Computed values

According to HSEsol, a N_C^{×} center in a sheet of CoC4N2H4Cl2 (26 atoms/cell) (remark: doubtful) has a calculated largest energy gap near the Fermi level of 1.808 eV and a calculated occupied-unoccupied gap of 1.808 eV. According to HSEsol, the (110) surface of Ag4Si (P-421c) (7.7 Å film) has a work function of 4.4 eV. According to DFT (PBEsol), hexagonal TiAlSiN (P63mc, hexagonal) has a V/N of 12 Å^3/atom. According to hybrid DFT (HSE06), tetragonal Zn3CdTe4 (P-4m2, tetragonal) has a calculated largest energy gap near the Fermi level of 1.916 eV and a calculated occupied-unoccupied gap of 1.916 eV.